Calculated properties

When the gas-phase dissociative ionization e⁻ + SiH(NMe2) → Si(NMe2)⁺ + H + 2 e⁻ is calculated with ωB97M-V//ωB97X-D3(BJ) (remark: not checked against measurements), the reaction threshold energy from thermochemistry at 0 K is 9.49 eV.
We ran r²SCAN-D4//ωB97X-D3(BJ) on the gas-phase dissociative ionization e⁻ + SiCl2(OtBu) → SiCl(OtBu)⁺ + Cl + 2 e⁻ (remark: not checked against measurements) and found that its reaction threshold energy from thermochemistry at 0 K is 11.44 eV.
We ran B2GP-PLYP-D3(BJ)//ωB97X-D3(BJ) on the gas-phase dissociative ionization e⁻ + Ta(SiMe3)Cl4 → TaCl4⁺ + SiMe3 + 2 e⁻ (remark: not checked against measurements) and found that its reaction threshold energy from thermochemistry at 0 K is 9.32 eV.
When the gas-phase dissociative electron attachment e⁻ + ZrCl2(NMe2) → ZrCl2⁻ + NMe2 is calculated with ωB97M-V//ωB97X-D3(BJ) (remark: not checked against measurements), the reaction threshold energy from thermochemistry at 0 K is 2.54 eV.
We ran CCSD(T)//ωB97X-D3(BJ) on the gas-phase DEA reaction RhCl2 + e⁻ → RhCl + Cl⁻ (remark: not checked against measurements) and found that its reaction threshold energy from thermochemistry at 0 K is -0.34 eV.
When the gas-phase dissociative ionization e⁻ + In(dmae) → In + dmae⁺ (rearranged) + 2 e⁻ (dmae: 2-dimethylaminoethoxo) is calculated with CCSD(T)//ωB97X-D3(BJ) (remark: not checked against measurements), the reaction threshold energy from thermochemistry at 0 K is 8.71 eV.
When the gas-phase ion-pair formation e⁻ + MePO3H2 → PO(OH)2⁻ + CH3⁺ + e⁻ (parent molecule: methylphosphonic acid) is calculated with r²SCAN-D4//ωB97X-D3(BJ) (remark: not checked against measurements), the reaction threshold energy from thermochemistry at 0 K is 11.65 eV.
We ran CCSD(T)//ωB97X-D3(BJ) on the dissociative ionization channel Ag(allyl)(g) + e⁻ → Ag(g) + allyl⁺(g) + 2 e⁻ (remark: not checked against measurements) and found that its reaction threshold energy from thermochemistry at 0 K is 9.42 eV.
When the gas-phase dissociative electron attachment e⁻ + MoOI2 → MoI2 + O⁻ is calculated with r²SCAN-D4//ωB97X-D3(BJ) (remark: not checked against measurements), the reaction threshold energy from thermochemistry at 0 K is 5.21 eV.
When the gas-phase dissociative ionization e⁻ + CoFCl → CoF + Cl⁺ + 2 e⁻ is calculated with ωB97M-V//ωB97X-D3(BJ) (remark: not checked against measurements; a ground state's spin is unsure; spin-contaminated), the reaction threshold energy from thermochemistry at 0 K is 17.24 eV.
When the gas-phase electron-impact dissociative ionization e + MnBr(CO)3 → MnBr(CO)2⁺ + CO + 2e is calculated with PBE0-D3(BJ)//ωB97X-D3(BJ) (remark: not checked against measurements), the reaction threshold energy from thermochemistry at 0 K is 7.91 eV.
We ran CCSD(T)//ωB97X-D3(BJ) on the dipolar dissociation (DD) channel e⁻ + AsF2Cl → Cl⁻ + [AsF2]⁺ + e⁻ (gas phase) (remark: not checked against measurements) and found that its reaction threshold energy from thermochemistry at 0 K is 8.96 eV.
When the gas-phase dissociative ionization e⁻ + MoO(Me-amd)2 → Mo(Me-amd)2⁺ + O + 2 e⁻ (Me-amd: N,N'-dimethylacetamidinato) is calculated with B2GP-PLYP-D3(BJ)//ωB97X-D3(BJ) (remark: not checked against measurements), the reaction threshold energy from thermochemistry at 0 K is 12.61 eV.
We ran r²SCAN-D4//ωB97X-D3(BJ) on the gas-phase dissociative ionization e⁻ + CoCp(CO) → Co(CO) + Cp⁺ + 2 e⁻ (remark: not checked against measurements) and found that its reaction threshold energy from thermochemistry at 0 K is 12.06 eV.
When the gas-phase dissociative ionization e⁻ + SiMe2Br → SiMeBr⁺ + CH3 + 2 e⁻ is calculated with ωB97M-V//ωB97X-D3(BJ) (remark: not checked against measurements), the reaction threshold energy from thermochemistry at 0 K is 10.76 eV.
We ran r²SCAN-D4//ωB97X-D3(BJ) on the gas-phase DEA reaction SeHBr + e⁻ → SeH + Br⁻ (remark: not checked against measurements) and found that its reaction threshold energy from thermochemistry at 0 K is -1.18 eV.
We ran PBE0-D3(BJ)//ωB97X-D3(BJ) on the gas-phase dissociative ionization e⁻ + mmp → CH3OCH2C(CH3)2⁺ + O + 2 e⁻ (parent molecule: 1-methoxy-2-methyl-2-propoxyl radical) (remark: not checked against measurements) and found that its reaction threshold energy from thermochemistry at 0 K is 10.54 eV.
When the gas-phase ion-pair formation e⁻ + AlH2(NEtMe) → AlH2⁻ + NEtMe⁺ (rearranged) + e⁻ is calculated with CCSD(T)//ωB97X-D3(BJ) (remark: not checked against measurements), the reaction threshold energy from thermochemistry at 0 K is 8.20 eV.
We ran B2GP-PLYP-D3(BJ)//ωB97X-D3(BJ) on the gas-phase dissociative electron attachment e⁻ + WOCl4(SMe2) → WCl4(SMe2) + O⁻ (remark: not checked against measurements) and found that its reaction threshold energy from thermochemistry at 0 K is 4.65 eV.
We ran r²SCAN-D4//ωB97X-D3(BJ) on electron-impact ion-pair formation from gas-phase WCl5(AsH3) producing WCl5⁻ and AsH3⁺ (remark: not checked against measurements) and found that its reaction threshold energy from thermochemistry at 0 K is 7.05 eV.
We ran ωB97M-V//ωB97X-D3(BJ) on the gas-phase dissociative electron attachment e⁻ + WMe3 → WMe2 + CH3⁻ (remark: not checked against measurements) and found that its reaction threshold energy from thermochemistry at 0 K is 2.97 eV.
When the gas-phase dissociative electron attachment e⁻ + AlH2(iPr) → AlH(iPr) + H⁻ is calculated with B2GP-PLYP-D3(BJ)//ωB97X-D3(BJ) (remark: not checked against measurements), the reaction threshold energy from thermochemistry at 0 K is 2.97 eV.
When the gas-phase dissociative electron attachment e⁻ + InH(OiPr) → In(OiPr)⁻ + H is calculated with PBE0-D3(BJ)//ωB97X-D3(BJ) (remark: not checked against measurements), the reaction threshold energy from thermochemistry at 0 K is 0.61 eV.
When the gas-phase ion-pair formation e⁻ + 4-MeOC6H4NH2 → C6H6N⁺ (SMILES Nc1cc[c]cc1) + OCH3⁻ + e⁻ (parent molecule: 4-methoxyaniline) is calculated with PBE0-D3(BJ)//ωB97X-D3(BJ) (remark: not checked against measurements), the reaction threshold energy from thermochemistry at 0 K is 10.27 eV.
When the gas-phase ion-pair formation e⁻ + MoH5 → MoH4⁺ (rearranged) + H⁻ + e⁻ is calculated with r²SCAN-D4//ωB97X-D3(BJ) (remark: not checked against measurements), the reaction threshold energy from thermochemistry at 0 K is 9.50 eV.
We ran B2GP-PLYP-D3(BJ)//ωB97X-D3(BJ) on the gas-phase ion-pair formation e⁻ + MgHCl → MgH⁺ + Cl⁻ + e⁻ (remark: not checked against measurements) and found that its reaction threshold energy from thermochemistry at 0 K is 8.29 eV.
We ran r²SCAN-D4//ωB97X-D3(BJ) on the gas-phase ion-pair formation e⁻ + W(NtBu)2(NMe2)2 → W(NtBu)(NMe2)2⁺ + NtBu⁻ + e⁻ (remark: not checked against measurements) and found that its reaction threshold energy from thermochemistry at 0 K is 10.57 eV.
We ran ωB97M-V//ωB97X-D3(BJ) on the gas-phase dissociative electron attachment e⁻ + PCl2(NHtBu) → PCl(NHtBu) + Cl⁻ (remark: not checked against measurements) and found that its reaction threshold energy from thermochemistry at 0 K is -0.05 eV.
When the gas-phase dissociative electron attachment e⁻ + SnF2Cl2 → SnFCl2 + F⁻ is calculated with ωB97M-V//ωB97X-D3(BJ) (remark: not checked against measurements), the reaction threshold energy from thermochemistry at 0 K is 1.25 eV.
We ran CCSD(T)//ωB97X-D3(BJ) on the gas-phase dissociative ionization e⁻ + BMe(PH3) → B(PH3) + CH3⁺ + 2 e⁻ (remark: not checked against measurements; a ground state's spin is unsure) and found that its reaction threshold energy from thermochemistry at 0 K is 13.32 eV.
We ran ωB97M-V//ωB97X-D3(BJ) on the gas-phase dissociative ionization e⁻ + SiMe3(OMe) → SiMe2(OMe) + CH3⁺ + 2 e⁻ (remark: not checked against measurements) and found that its reaction threshold energy from thermochemistry at 0 K is 13.80 eV.
When the gas-phase dissociative ionization e⁻ + AuMe2(PMe3) → AuMe(PMe3) + CH3⁺ + 2 e⁻ is calculated with ωB97M-V//ωB97X-D3(BJ) (remark: not checked against measurements), the reaction threshold energy from thermochemistry at 0 K is 9.94 eV.